interstitial H in a non-crystalline In-Sn-Zn mixed oxide (In:Sn:Zn = 3:1:2 by moles of metal) (charge +1, as a hydroxyl whose O is bonded to Zn at 2.03 Å, In at 2.21 Å, In at 2.21 Å, with the next O 1.65 Å from H) was studied in r²SCAN (remark: a learned potential made the glass; this method's wavenumbers just missed their lab check), where its harmonic O-H stretch wavenumber equals 2903 cm-1, its O-H bond length equals 1.006 Å and its Bader charge of H equals 0.61 e.

a-In-Sc-O (In:Sc = 5:1) containing an H_i defect (charge -1, as a hydroxyl whose O is bonded to In at 2.13 Å, In at 2.28 Å, with the next O 2.05 Å from H) was studied in r²SCAN (remark: a learned potential made the glass; this method's wavenumbers just missed their lab check), where its harmonic O-H stretch wavenumber equals 3652 cm-1, its O-H bond length equals 0.969 Å and its Bader charge of H equals 0.55 e.

interstitial H in a non-crystalline In-Ga-Zn mixed oxide (In:Ga:Zn = 1:3:2 by moles of metal) (charge +1, as a hydroxyl whose O is bonded to Zn at 1.91 Å, Zn at 2.01 Å, Zn at 2.09 Å, with the next O 1.56 Å from H) was studied in r²SCAN (remark: a learned potential made the glass; this method's wavenumbers just missed their lab check), where its harmonic O-H stretch wavenumber equals 3067 cm-1, its O-H bond length equals 0.993 Å and its Bader charge of H equals 0.62 e.

interstitial H in amorphous In-Ta oxide (In:Ta = 5:1) (charge +1, as a hydroxyl whose O is bonded to Ta at 2.13 Å, In at 2.19 Å, with the next O 1.62 Å from H) was studied in r²SCAN (remark: a learned potential made the glass; this method's wavenumbers just missed their lab check), where its harmonic O-H stretch wavenumber equals 3009 cm-1, its O-H bond length equals 0.998 Å and its Bader charge of H equals 0.61 e.

a-Sn-Zn-O (Sn:Zn = 1:2) containing an H_i defect (charge +1, as a hydroxyl whose O is bonded to Zn at 1.96 Å, Zn at 2.03 Å, with the next O 1.65 Å from H) was studied in r²SCAN (remark: a learned potential made the glass; this method's wavenumbers just missed their lab check), where its harmonic O-H stretch wavenumber equals 3056 cm-1, its O-H bond length equals 0.997 Å and its Bader charge of H equals 0.62 e.

Within r²SCAN, interstitial H in amorphous In-Ge oxide (In:Ge = 5:1) (charge -1, as a hydroxyl whose O is bonded to Ge at 1.89 Å, In at 2.27 Å, with the next O 2.0 Å from H) (remark: a learned potential made the glass; this method's wavenumbers just missed their lab check) is found to have a harmonic O-H stretch wavenumber of 3538 cm-1, a O-H bond length of 0.975 Å and a Bader charge of H of 0.61 e.

interstitial H in amorphous In-Sn oxide (In:Sn = 1:1) (charge +1, as a hydroxyl whose O is bonded to Sn at 2.18 Å, In at 2.21 Å, In at 2.61 Å, with the next O 2.36 Å from H) was studied in r²SCAN (remark: a learned potential made the glass; this method's wavenumbers just missed their lab check), where its harmonic O-H stretch wavenumber equals 3719 cm-1, its O-H bond length equals 0.968 Å and its Bader charge of H equals 0.58 e.

Within r²SCAN, interstitial H in amorphous In-Si oxide (In:Si = 5:1) (charge +1, as a hydroxyl whose O is bonded to In at 2.05 Å, In at 2.15 Å, with the next O 1.64 Å from H) (remark: a learned potential made the glass; this method's wavenumbers just missed their lab check) is found to have a harmonic O-H stretch wavenumber of 3102 cm-1, a O-H bond length of 0.995 Å and a Bader charge of H of 0.61 e.

interstitial H in a non-crystalline In-Ga-Sn mixed oxide (In:Ga:Sn = 1:1:1 by moles of metal) (charge +1, as a hydroxyl whose O is bonded to Ga at 2.01 Å, Sn at 2.19 Å, In at 2.47 Å, with the next O 1.88 Å from H) was studied in r²SCAN (remark: a learned potential made the glass; this method's wavenumbers just missed their lab check), where its harmonic O-H stretch wavenumber equals 3398 cm-1, its O-H bond length equals 0.983 Å and its Bader charge of H equals 0.61 e.

Within r²SCAN, a-In-Si-O (In:Si = 14:1) containing an H_i defect (charge +1, as a hydroxyl whose O is bonded to In at 2.16 Å, In at 2.21 Å, In at 2.32 Å, with the next O 1.93 Å from H) (remark: a learned potential made the glass; this method's wavenumbers just missed their lab check) is found to have a harmonic O-H stretch wavenumber of 3631 cm-1, a O-H bond length of 0.972 Å and a Bader charge of H of 0.62 e.

interstitial H in a non-crystalline In-W-Zn mixed oxide (In:W:Zn = 3:1:2 by moles of metal) (charge -1, as a hydroxyl whose O is bonded to Zn at 2.03 Å, Zn at 2.05 Å, In at 2.43 Å, with the next O 2.55 Å from H) was studied in r²SCAN (remark: a learned potential made the glass; this method's wavenumbers just missed their lab check), where its harmonic O-H stretch wavenumber equals 3670 cm-1, its O-H bond length equals 0.971 Å and its Bader charge of H equals 0.58 e.

Within r²SCAN, interstitial H in a non-crystalline In-Sn-Zn mixed oxide (In:Sn:Zn = 1:1:1 by moles of metal) (charge -1, as a hydroxyl whose O is bonded to Sn at 2.00 Å, Zn at 2.10 Å, with the next O 1.56 Å from H) (remark: a learned potential made the glass; this method's wavenumbers just missed their lab check) is found to have a harmonic O-H stretch wavenumber of 3127 cm-1, a O-H bond length of 0.991 Å and a Bader charge of H of 0.61 e.